{"compound": "TiSi₄C₅", "space_group": "I4̄m2, No. 119", "method": "PBEsol", "elastic tensor component C33 [GPa]": 352.6, "elastic tensor component C44 [GPa]": 83.43, "Poisson's ratio from the Hill-averaged bulk and shear moduli": 0.285, "longitudinal acoustic velocity (polycrystalline average) [km s⁻¹]": 10.14, "S-wave velocity of the polycrystalline material [km s⁻¹]": 5.555, "θ_D from the mean sound velocity [K]": 832.8}
{"compound": "BaLu₂O₃", "space_group": "P3̄m1, No. 164", "method": "HSEsol+SOC", "elastic tensor component C33 [GPa]": 170.4, "elastic tensor component C44 [GPa]": 75.23, "Poisson's ratio from the Hill-averaged bulk and shear moduli": 0.155, "longitudinal acoustic velocity (polycrystalline average) [km s⁻¹]": 4.054, "S-wave velocity of the polycrystalline material [km s⁻¹]": 2.590, "θ_D from the mean sound velocity [K]": 343.9}